First-principles data

clean Ru(0001), C atom (bonded to 2 O and C) of intact adsorbed acetic acid, coverage 0.99 per nm²
functional: RPBE ΔSCF on r²SCAN+rVV10 geometries
remark: not checked against measurements
C 1s core-electron binding energy shift (ΔCEBE) from C attached to 2 O and another C in an isolated AcOH molecule, with the adsorbate-free slab's work function added: -2.72 eV

F/a-Al2O3 at 7.2 F atoms nm⁻², C atom (bonded to 3 H and Al; one of 2 alike) of intact adsorbed AlMe3, coverage 0.90 per nm²
functional: r²SCAN ΔSCF on r²SCAN+rVV10 geometries
remark: not checked against measurements; one small patch, and a learned potential made the glass; the surface is metastable, as it has a lower form; partly dissociated, with a bond stretched by over 18%; at best metastable, as a reacted form is lower; a bond of the surface opens
C 1s core-level shift with respect to C bound to 3 H and Al in gaseous TMA: 0.30 eV
initial-state shift ΔE_init(C 1s) relative to C bonded to 3 H and Al in a free AlMe3 molecule: 1.00 eV
final-state (screening) part of the C 1s shift (relative to C bonded to 3 H and Al in gaseous AlMe3): -0.70 eV